{"compound": "SiH3N(CH3)2* → SiH2N(CH3)2* + H* over Si-terminated CoSi2(111) in the presence of 1.3 iPr-amd per nm²", "system": "1.49 nm² cell, iPr-amd: N,N'-diisopropylacetamidinate", "method": "rev-vdW-DF2", "Si-H distance in the transition state (breaking bond) [Å]": 1.55, "magnitude of the transition state's imaginary frequency (rigid slab) [cm-1]": 245, "net Bader charge on the adsorbate in the transition state [e]": -0.36, "zero-point correction to the forward barrier [eV]": -0.06}